Calculated properties

Formula & Symmetry & Case & Functional & Remark & Result \\
\hline
(001)-oriented tetragonal In$_{3}$AgAs$_{2}$Se$_{2}$ surface & P-4m2 & terminated by half a layer of Ag over Se & r²SCAN+rVV10 & - & half the trace of the surface stress tensor (tensile positive) 0.2 N/m \\
orthorhombic tin(II) oxide carbodiimide (Sn$_{2}$O(CN$_{2}$)) & Pccn & native O interstitial, in equilibrium with the phases into which the crystal would decompose & r²SCAN with HSE06 band edges & further charges may be stable & ΔE$_{f}$(q = 0) with the Fermi energy at the VBM 1.44 eV; ΔE$_{f}$(q = -2) with the Fermi energy at the VBM 2.92 eV \\